DFT results

A film, in (111) orientation, of Pt3Co (about 11 Å thick) was studied in HSE03, where its net moment equals 0.8 μB per atom.
Within SOGGA, a film, in (110) orientation, of GaPtCoMn (about 8 Å thick) is found to have a net moment of 1.2 μB per atom.
RuPu (Pm-3m, #221) was studied in r2SCAN (remark: doubtful), where its net moment equals 2.2 μB per atom.
Within r2SCAN+SOC, the (10-10) surface of NaTl2CrCl6 (P-3m1) (6.0 Å film) is found to have a net moment of 0.3 μB per atom.
Within r2SCAN, MnRbSe2(100) (I-4m2, #119) (7.9 Å film) is found to have a net moment of 1.0 μB per atom.
Within r2SCAN+SOC, Cs2AuMnBr6 (I4/mmm) is found to have a net moment of 0.4 μB per atom.
Co5FeZr6(010) (Cmmm, #65) (6.7 Å film) was studied in HSE06, where its net moment equals 0.4 μB per atom.
Within HSE06, GaNiTlF6(11-20) (P312, #149) (7.8 Å film) is found to have a net moment of 0.2 μB per atom.